Computed values

formula & symmetry & system & method & result \\
\hline
BaPbHgO2Br2 (010) surface & Cm & 6.2 Å thick film & HISS+SOC & calculated band gap 4.01 eV \\
Y2Ni4ZnAs3 & P-4m2 & neutral Ni vacancy (site 3 of 3), 30-atom cell, from the pure elements & PET-OMat-S (machine-learned potential) & formation energy E_f 0.56 eV \\
K3Cl2I & P-3m1 & - & r2SCAN & me* 0.42 m0 \\
LaRhAsO & P4/nmm & Pb substituting for As, 1 in 8 & PBEsol & substitution energy 1.20 eV \\